SrCaSi (space group Pnma), +1% biaxial strain in the (001) plane | DFT (PBEsol) | mean electron mass 0.23 electron masses
ZrP2S6 (space group Fdd2) | DFT (PBEsol) | mean electron mass 1.74 electron masses
indium monosulfide, freestanding sheet, uniaxially strained in-plane by +3.2%, normal to a shortest lattice vector | DFT-LDA | mean electron mass 0.22 electron masses
HfZrTi2O8 (space group Pm, no. 6), +1.6% equibiaxial strain in (001), other strain components zero | DFT (PBE) | mean electron mass 1.09 electron masses
tin dioxide (space group P6222, no. 180) | DFT (PBEsol) | mean electron mass 0.36 electron masses [experiment: SnO2 (P42/mnm): electron mass = 0.3 m_e (density-of-states)]
antimony(III) oxide (space group Pccn, no. 56), +4.5% equibiaxial strain in (001), other strain components zero | DFT (PBEsol) | mean electron mass 0.57 electron masses
CaHfO2S (space group P4/mmm, no. 123) | DFT (PBEsol) | mean electron mass 0.42 electron masses
CaCdF4 (space group P4/nmm, no. 129) | PBE+D3(BJ) | mean electron mass 0.63 electron masses
H4MnO2BrCl (space group Cm, no. 8) | DFT (PBE) (remark: doubtful) | mean electron mass 2.57 electron masses
scandium tantalate (space group P-4m2, no. 115) | LAK (remark: doubtful) | mean electron mass 0.78 electron masses
SnGeSi2O8 (space group Cmm2, no. 35) | DFT-LDA | mean electron mass 0.28 electron masses
AlGaAs2 (space group P-4m2, no. 115), in the unit cell of AlGaP2 | DFT (PBE) (remark: doubtful) | mean electron mass 0.34 electron masses